{"compound": "Ta2N", "space_group": "P-31m", "system": "(10-11) surface, 10.0 Å film", "method": "DFT-PBEsol", "surface energy per unit area [J/m^2]": 3.17}
{"compound": "tetragonal CaZn3Ga(100)", "space_group": "I4mm", "system": "4.2 Å film", "method": "DFT-PBEsol", "surface energy per unit area [J/m^2]": 1.04}
{"compound": "rhombohedral cesium strontium bromide(11-20)", "space_group": "R3c", "system": "8.4 Å film", "method": "DFT-PBEsol", "surface energy per unit area [J/m^2]": 0.19}
{"compound": "TiIr5", "space_group": "Cmmm", "system": "(100) surface, 7.6 Å film", "method": "DFT-PBEsol", "surface energy per unit area [J/m^2]": 3.39}
{"compound": "rhombohedral Ta4Mo3(11-20)", "space_group": "R3m", "system": "6.8 Å film", "method": "SevenNet-0 (machine-learned potential)", "surface energy per unit area [J/m^2]": 2.54}
{"compound": "VCo3", "space_group": "Pm-3m", "system": "(311) surface, 6.3 Å film", "method": "DFT-PBEsol", "remark": "doubtful", "surface energy per unit area [J/m^2]": 3.51}
{"compound": "RbTlS", "space_group": "C2/m", "system": "(110) surface, 16.8 Å film", "method": "DFT-PBEsol", "surface energy per unit area [J/m^2]": 0.20}
{"compound": "tetragonal Ti2Pd2Ag(100)", "space_group": "P4/mbm", "system": "7.4 Å film", "method": "optB88-vdW", "remark": "doubtful: it includes the strain energy of another functional's geometry", "surface energy per unit area [J/m^2]": 1.99}
{"compound": "tetragonal Y2AuAg3(110)", "space_group": "P4mm", "system": "5.2 Å film", "method": "DFT-r2SCAN", "surface energy per unit area [J/m^2]": 1.01}
{"compound": "monoclinic Rb4IrO4(010)", "space_group": "C2/m", "system": "12.9 Å film", "method": "DFT-r2SCAN", "remark": "doubtful: two programs disagree under PBEsol", "surface energy per unit area [J/m^2]": 0.62}
{"compound": "hexagonal LiBeAs(11-20)", "space_group": "P6_3mc", "system": "3.8 Å film", "method": "PBEsol+D3(BJ)", "remark": "doubtful: it includes the strain energy of another functional's geometry", "surface energy per unit area [J/m^2]": 1.35}
{"compound": "tetragonal ScPt5Zn4(110)", "space_group": "P4/mmm", "system": "4.1 Å film", "method": "r²SCAN+SOC", "remark": "doubtful: it includes the strain energy of another functional's geometry", "surface energy per unit area [J/m^2]": 1.62}
{"compound": "rhombohedral TaRh3(0001)", "space_group": "R-3m", "system": "4.4 Å film", "method": "DFT-HSE06", "remark": "doubtful: it includes the strain energy of another functional's geometry", "surface energy per unit area [J/m^2]": 2.46}
{"compound": "monoclinic Ti4Ta2C5(110)", "space_group": "C2/m", "system": "4.4 Å film", "method": "PET-OMAD-S (machine-learned potential)", "surface energy per unit area [J/m^2]": 3.07}
{"compound": "Sc2N", "space_group": "R-3m", "system": "(11-20) surface, 6.4 Å film", "method": "DFT-r2SCAN", "surface energy per unit area [J/m^2]": 1.76}
{"compound": "tetragonal MgSc2Ni(110)", "space_group": "P4/mmm", "system": "4.5 Å film", "method": "DFT-r2SCAN", "surface energy per unit area [J/m^2]": 1.16}
{"compound": "marshite (cuprous iodide)", "system": "(110) slab, 12.6 Å film", "method": "DFT-r2SCAN", "surface energy per unit area [J/m^2]": 0.14}
{"compound": "rhombohedral Mg2Au4CuSn(10-10)", "space_group": "R-3m", "system": "6.6 Å film", "method": "r²SCAN+SOC", "remark": "doubtful: it includes the strain energy of another functional's geometry", "surface energy per unit area [J/m^2]": 0.88}
{"compound": "monoclinic Au6In2Sn(010)", "space_group": "C2/m", "system": "8.0 Å film", "method": "DFT-PBEsol", "surface energy per unit area [J/m^2]": 0.45}
{"compound": "orthorhombic MgHf2O5(001)", "space_group": "Cmcm", "system": "5.2 Å film", "method": "DFT-r2SCAN", "surface energy per unit area [J/m^2]": 1.99}
{"compound": "ullmannite-type IrSbS(001)", "system": "12.1 Å film", "method": "r²SCAN+rVV10", "surface energy per unit area [J/m^2]": 1.52}
{"compound": "BaSr2Zn", "space_group": "P4/mmm", "system": "(110) surface, 11.2 Å film", "method": "SOGGA", "remark": "doubtful: it includes the strain energy of another functional's geometry", "surface energy per unit area [J/m^2]": 0.45}
{"compound": "tetragonal Ir3Pt(110)", "space_group": "P4/mmm", "system": "5.8 Å film", "method": "r²SCAN+SOC", "remark": "doubtful: it includes the strain energy of another functional's geometry", "surface energy per unit area [J/m^2]": 2.76}
{"compound": "tetragonal SrMnSi(100)", "space_group": "P4/nmm", "system": "5.9 Å film", "method": "DFT-HSE06", "remark": "doubtful: it includes the strain energy of another functional's geometry", "surface energy per unit area [J/m^2]": 1.12}
{"compound": "tetragonal SrPdAuAs2(100)", "space_group": "P4/nmm", "system": "6.7 Å film", "method": "DFT-r2SCAN", "surface energy per unit area [J/m^2]": 0.78}
{"compound": "orthorhombic La4SbSe2S(110)", "space_group": "Imma", "system": "15.2 Å film", "method": "DFT-r2SCAN", "surface energy per unit area [J/m^2]": 0.53}
{"compound": "cubic AuZnGe(110)", "space_group": "F-43m", "system": "8.6 Å film", "method": "r²SCAN+SOC", "remark": "doubtful: it includes the strain energy of another functional's geometry", "surface energy per unit area [J/m^2]": 0.86}
{"compound": "CaScB4", "space_group": "P6/mmm", "system": "(11-20) surface, 9.5 Å film", "method": "DFT-r2SCAN", "surface energy per unit area [J/m^2]": 2.10}
{"compound": "tetragonal RuCo2Cu(100)", "space_group": "I-4m2", "system": "7.0 Å film", "method": "DFT-PBEsol", "surface energy per unit area [J/m^2]": 2.66}
{"compound": "orthorhombic zinc(II) oxide(001)", "space_group": "Pnma", "system": "5.2 Å film", "method": "r²SCAN+D3(BJ)", "surface energy per unit area [J/m^2]": 0.70}
{"compound": "tetragonal ZrTiSi(100)", "space_group": "P4/nmm", "system": "9.4 Å film", "method": "WC", "remark": "doubtful: it includes the strain energy of another functional's geometry", "surface energy per unit area [J/m^2]": 2.46}
{"compound": "Ga4NP2As", "space_group": "Cm", "system": "(010) surface, 9.3 Å film", "method": "DFT-PBEsol", "surface energy per unit area [J/m^2]": 0.68}